sapphire (Al2O3), complex of a zinc substitutional on aluminum and a hafnium substitutional on aluminum, charge -1, spin 1/2, about C1 symmetry, nucleus: O with 3 Al at 1.82 to 1.94 Å and 1 Hf at 2.08 Å, 2.08 Å from the atom with the most spin
functional: HSE06
¹⁷O A-tensor eigenvalue of smallest magnitude: 7.81 MHz
¹⁷O principal hyperfine coupling constant (middle by magnitude): -8.11 MHz
¹⁷O principal hyperfine coupling constant (largest in magnitude): 8.83 MHz
core contribution to the ¹⁷O Fermi contact term: 2.60 MHz

monoclinic O2Zr, niobium substitutional on zirconium, charge 0, spin 1/2, about C1 symmetry, nucleus: O with 2 Zr at 2.07 to 2.08 Å and 1 Nb at 2.08 Å, 2.08 Å from the atom with the most spin
functional: HSE06
¹⁷O A-tensor eigenvalue of smallest magnitude: -1.73 MHz
¹⁷O principal hyperfine coupling constant (middle by magnitude): 4.18 MHz
¹⁷O principal hyperfine coupling constant (largest in magnitude): 4.79 MHz
core contribution to the ¹⁷O Fermi contact term: -0.17 MHz

ferroelectric orthorhombic HfO2, complex of a tantalum substitutional on hafnium and a lanthanum substitutional on hafnium, charge -1, spin 1/2, about C1 symmetry, nucleus: O with 1 Ta at 2.13 Å and 3 Hf at 2.14 to 2.23 Å, 2.13 Å from the atom with the most spin
functional: HSE06
remark: the electron may be partly the host's own
¹⁷O A-tensor eigenvalue of smallest magnitude: 2.20 MHz
¹⁷O principal hyperfine coupling constant (middle by magnitude): 3.02 MHz
¹⁷O principal hyperfine coupling constant (largest in magnitude): -8.81 MHz
core contribution to the ¹⁷O Fermi contact term: 1.84 MHz